| crystal | space group | method | theoretical smallest direct gap [eV] | theoretical E_g^SOC [eV] |
|---|---|---|---|---|
| PbCeTeO6 | P-31c | DFT-r2SCAN | 1.50 | 1.41 |